DFT results

Q: What does HISS give for the (1 0 0) surface plane of In<sub>3</sub>AsSSe<sub>2</sub> in Pmn2<sub>1</sub> (slab thickness = 8.2 Å) (remark: doubtful: it includes the strain energy of another functional's geometry)?
A: The surface energy γ is 0.4 J m⁻².